Calculated properties

Formula	Space group	Case	Functional	Result
CaNi$_{4}$Sb$_{2}$ (100)	P4$_{2}$/mnm	11.3 Å thick layer	DFT-r2SCAN	surface energy γ 0.9 J/m^2
MgCuP (10$\bar{1}$0)	P6$_{3}$mc	6.8 Å thick layer	DFT-r2SCAN	E$_{vac}$ − E$_{VBM}$ 4.5 eV